We ran a dielectric-dependent hybrid+SOC on the BaHf0.75Zr0.25O3/La0.5Bi0.5Ga0.25Lu0.75O3 interface, (001) orientation, at the in-plane lattice constant of BaHf0.75Zr0.25O3 (remark: this method failed a lab check: barrier for electrons) and found that its conduction band offset of La0.5Bi0.5Ga0.25Lu0.75O3 with respect to BaHf0.75Zr0.25O3 is -0.514 eV.
We ran HSE06+SOC on the GaN/In0.0625Al0.0625Ga0.875N interface, (10−10) orientation, at the in-plane lattice constant of GaN and found that its conduction band offset of In0.0625Al0.0625Ga0.875N with respect to GaN is -0.0874 eV, its computed Eg(GaN) is 3.22 eV and its computed Eg(In0.0625Al0.0625Ga0.875N) is 3.10 eV.
We ran HSE06+SOC on the Ga0.75In0.25As/In0.3125Al0.5625Ga0.125As interface, (001) orientation, at the in-plane lattice constant of InP and found that its conduction band offset of In0.3125Al0.5625Ga0.125As with respect to Ga0.75In0.25As is 0.547 eV, its valence band offset of Ga0.75In0.25As with respect to In0.3125Al0.5625Ga0.125As is 0.321 eV, its computed Eg(In0.25Ga0.75As) is 0.609 eV and its computed Eg(In0.3125Al0.5625Ga0.125As) is 1.48 eV.
We ran HSE06+SOC on the Cd0.9375Zn0.0625Se/Mg0.9375Hg0.0625Se interface, (001) orientation, at the in-plane lattice constant of Zn0.125Cd0.875Se and found that its conduction band offset of Mg0.9375Hg0.0625Se with respect to Cd0.9375Zn0.0625Se is 0.878 eV, its valence band offset of Cd0.9375Zn0.0625Se with respect to Mg0.9375Hg0.0625Se is 0.588 eV, its computed Eg(Zn0.0625Cd0.9375Se) is 1.41 eV and its computed Eg(Hg0.0625Mg0.9375Se) is 2.87 eV.